DFT results

SOGGA gives Al2Ag3PdZr2 (space group P3m1) a ΔEf of -0.34 eV/atom.
DFT (PBEsol) predicts that Ti5Zr2C3N4 (space group R3m) has a ΔEf of -1.48 eV/atom.
r2SCANh gives VHfBr6 (space group P-31m) (spin-parallel state) a largest single-site spin moment (m_max) of 2.573 Bohr magnetons.
PBEsol+D3 gives SrHOI (space group P63mc) a directionally averaged hole effective mass (harmonic mean) of 0.828 m_0.
SCAN gives CrSrF6 (space group Fm-3m) a DOS within ~0.2 eV of EF of 0.976 states/eV per atom, a spin polarisation near the Fermi level of 100 % and a largest single-site spin moment (m_max) of 1.983 Bohr magnetons.
rev-vdW-DF2 predicts that V5S4Se6 (space group P3m1) (-2.4% uniaxial strain along [1-100]) has a volume per atom of 18.2 Å^3/atom.
DFT (r2SCAN) gives Ga4Pd3CoSr2 (space group P-4m2) a volume per atom of 19.6 Å^3/atom.
DFT (r2SCAN) predicts that MnCoNi14 (space group Amm2) (-3.6% uniaxial strain along [010]) has a net spin moment of 0.96 μB/atom.
DFT (PBEsol) predicts that La2RhAl4Ge2 (space group I4/mmm) has an elastic modulus C33 of 183.9 GPa, an elastic modulus C44 of 48.25 GPa, a Voigt-Reuss-Hill Poisson ratio ν_VRH of 0.238, an aggregate compressional wave velocity VP of 5.266 km/s, a speed of sound (shear waves, polycrystal) of 3.087 km/s and a Debye temperature ΘD from the average sound velocity of 373.0 K.
hybrid DFT (HSE06) predicts that CaF2 (space group P63/mmc) has an a-axis length of 3.863 Å, a length of lattice vector c of 5.795 Å, a calculated density of 3.462 g/cm³, an average distance from each atom to its closest neighbor of 2.373 Å, a shortest F–neighbor distance in the first coordination shell of 2.230 Å and a longest center-to-vertex distance in the F coordination polyhedron of 2.898 Å. As measured, CaF2 (fluorite, Fm-3m) has a density of 3.2 g/cm³ (colorless).
DFT (PBEsol) gives Sn3Ge5S8 (space group Cm) (Cm order with 38% unlike pairs) an energy difference ΔE with respect to the Cm arrangement having 25% dissimilar-atom pairs of 0.091 meV atom⁻¹.
DFT (r2SCAN) gives Ni2RuWGe2 (space group P4mm) a ΔEf of 0.02 eV/atom.
PET-OMat-S (machine-learned potential) gives HfFe5 (space group F-43m) (-1% biaxial strain in the (001) plane) a volume per atom of 12.8 Å^3/atom.
DFT (PBEsol) gives beta-TiAl2O5 a speed of sound (shear waves, polycrystal) of 5.168 km/s and a Debye temperature ΘD from the average sound velocity of 791.6 K.
SOGGA11-X predicts that AlLiO2 (space group I-42d) (atomic ordering with I-42d symmetry) has a calculated Eg of 9.24 eV.
TASK predicts that LaCoNb2O7Br (space group P4/mmm) has a DOS within ~0.4 eV of EF of 0.241 states/eV per atom, a spin polarisation near the Fermi level of -96.82 % and a largest single-site spin moment (m_max) of 2.692 Bohr magnetons.
GLLB-SC predicts that C2H6N10O2 (space group P-1) (remark: doubtful) has a directionally averaged hole effective mass (harmonic mean) of 4.674 m_0.
hybrid DFT (HSE06) gives Ti2Si (space group I4/mcm) a volume per atom of 15.3 Å^3/atom.
PBEsol+DMFT gives Rh7Ir (space group Fm-3m) a calculated Eg of 0.00 eV.
PET-MAD-S 1.6 (machine-learned potential) gives Pd2CuSn (space group Pmmm) an energy difference ΔE with respect to the Pmma phase of 0.910 meV atom⁻¹.
GAM predicts that Mg3Y3RhCuZn (space group P-62m) has a calculated Eg of 0.00 eV.
PET-OMat-S (machine-learned potential) gives Ta2Na2Se3S (space group P3m1) an elastic modulus C44 of 35.55 GPa, a Voigt-Reuss-Hill Poisson ratio ν_VRH of 0.251, an aggregate compressional wave velocity VP of 4.186 km/s, a speed of sound (shear waves, polycrystal) of 2.415 km/s and a Debye temperature ΘD from the average sound velocity of 294.4 K.
DFT (r2SCAN) gives Ga2CuPdCa (space group I-4m2) (pressure: 2.5 GPa) a calculated density of 6.491 g/cm³, an average distance from each atom to its closest neighbor of 2.612 Å, a shortest Pd–neighbor distance in the first coordination shell of 2.455 Å, a longest center-to-vertex distance in the Pd coordination polyhedron of 2.455 Å and a change in cell volume of -3.123 %.
MACE-MPA-0+D3(BJ) (machine-learned potential) predicts that SnAl2SrO6 (space group P-3m1) has a bulk modulus K of 153 GPa.